[r²SCAN+rVV10] α-cristobalite SiO2(101) surface with 4.9 single silanol groups per nm², band of the O-C stretch of CH3 bonded to O (mixed with the Hf-O stretch of O bonded to C and Hf; the highest in wavenumber of 3 such; one mode per cell) at the reacting site before the step O-Hf(OMe)3* → O-HfH(OMe)2* + H2C=O (earlier: Hf(OMe)4 monomer binds at O-H and loses OMe as MeOH), cell covering 1.6 square nanometres (remark: not checked against measurements): out-of-plane IR intensity per cell = 160 km/mol
[r²SCAN+rVV10] otherwise H-terminated Si(110), band of the Si-H stretch of SiH bonded to Ge and two Si (2 modes per cell) at the reacting site after the step Si2H6(g) → Si2H5* + H* (at two bonded surface atoms (bare Si and bare Ge)), cell covering 1.3 square nanometres (remark: not checked against measurements; the product may have lower forms): out-of-plane IR intensity per cell = 8.6 km/mol
[rev-vdW-DF2] hydroxylated m-HfO2(-111) surface (OH coverage: 2.3 nm⁻² terminal, 2.3 nm⁻² bridging), band of the bend of OH bonded to two Hf (mixed with the Hf-O stretch of OH bonded to two Hf; the 4th highest in wavenumber of 4 such; one mode per cell) at the reacting site after the step (O)2HfCl2* + H2O → (O)2HfCl(OH)* + HCl (earlier: HfCl4 binds at O-H and loses Cl as HCl, then the grafted group loses Cl as HCl to another O-H), cell covering 1.3 square nanometres (remark: not checked against measurements; the product may have lower forms; less sure, as it couples to atoms that were held): out-of-plane IR intensity per cell = 20 km/mol
[PBEsol] (0001)-oriented β-Si3N4 with 6.0 NH2 and 6.0 NH surface species per nm², band of the antisymmetric N-H stretch of weakly hydrogen-bonded NH2 bonded to Hf and Si (the lower in wavenumber of 2 such; one mode per cell) at the reacting site after the step N-H* + N-Hf(NH2)3* → (N)2Hf(NH2)2* + NH3 (earlier: HfCl4 binds at N-H and loses Cl as HCl, then NH3 replaces the grafted group's Cl with NH2, releasing HCl (three times)), cell covering 1.5 square nanometres (remark: not checked against measurements; the product may have lower forms; rough, from few k-points): infrared band strength per cell, summed over the two in-plane axes = 32 km/mol